Simulation summary

Crystal & Symmetry & Method & States at the Fermi level [per eV per atom] \\
\hline
monoclinic Mo2Cr4Al3C3 & C2/c, no. 15 & r²SCAN & 0.44 \\
CaMgRhIn3 & Pmma & r²SCAN & 0.35 \\
orthorhombic Ba2PdSe & Cmcm, no. 63 & r2SCAN+rVV10 & 0.096 \\
trigonal Y2CmN3 & P-3m1, no. 164 & r²SCAN & 0.036 \\